Task: estimate the r²SCAN result for orthorhombic YMg₁₄Si (Amm2).
Answer: average Bader charge of Si -2.83 e

Q: What does r²SCAN give for AgNpTiO6 (P-31c)?
A: The average Bader charge of Ag is 0.89 e, the average Bader charge of Np is 2.88 e, the average Bader charge of Ti is 2.29 e and the average Bader charge of O is -1.01 e.